| Crystal | System | Functional | Remark | Mean Ti Born charge Z* parallel to a [e] | Average Ti Born charge Z* parallel to b [e] | Mean titanium Born dynamical charge along c [e] | Mean Zr Born charge Z* parallel to a [e] | Average Zr Born charge Z* parallel to b [e] | Mean zirconium Born dynamical charge along c [e] |
|---|---|---|---|---|---|---|---|---|---|
| Ca/Zr co-doped BaTiO3 perovskite (1 Ca replacing Ba and 1 Zr replacing Ti per 8 f.u.) | single SQS, zero stress, space group R3m, pseudocubic axes a ≤ b ≤ c | PBEsol on r2SCAN+rVV10 geometries | not checked against measurements | 6.01 | 6.01 | 6.01 | 6.67 | 6.67 | 6.67 |